formula  space group  functional  film k at 248 nm  film refractive index at 248 nm
TiWRe  P4mm  r²SCAN, with independent particles  3.73  2.56